Calculated properties

| Formula | Symmetry | System | Method | Remark | Result | measured |
|---|---|---|---|---|---|---|
| ReNb | Pm-3m | 4 GPa | PET-OMat-S (machine-learned potential) | - | volume 16.3 Å³/atom | - |
| lithium niobite (LiNbO2) | P3m1 | - | PBE+D3(BJ) | - | calculated band gap 0.00 eV | - |
| orthorhombic perovskite lanthanum indate | - | uniaxially strained by -1.5% along [010] | PBE | - | mean electron mass 0.47 m_e | - |
| Ta2WC3 | P-3m1 | - | PET-OMat-S (machine-learned potential) | - | elastic constant C44 219.6 GPa; Poisson's ratio (Hill average) 0.286; longitudinal speed of sound in a polycrystal 6.207 km/s; transverse speed of sound in a polycrystal 3.396 km/s; elastic Debye temperature 507.3 K | - |
| Al5GaN6 | P31m | - | PET-MAD-S 1.6 (machine-learned potential) | - | energy of formation -1.49 eV/atom | - |
| GaBiO4 | P3_121 | +3% equibiaxial strain in (0001), other strain components zero | PBE | - | mean electron mass 0.45 m_e | - |
| CaMnSb2 | I4/mmm | - | PBE | not the ground state | density 5.571 g/cm³; mean distance to the nearest neighbour 2.951 Å; lattice constant a 4.383 Å; lattice constant c 21.01 Å; mean distance from the Ca site to its 12 nearest neighbours 3.387 Å | CaMnSb2 (SrZnSb2 type, Pnma): density 5.43 g/cm³ (single crystal, X-ray density, X-ray diffraction) |
| TiSi2O6 | C2 | cell parameters taken from Si2GeO6 | PBE | doubtful | mean distance from the Ti site to its 4 nearest neighbours 1.811 Å | - |